Calculated properties

Crystal	Space group	Functional	Formation energy [eV/atom]
BiSbSe3	R3m	GGA-PBEsol	0.02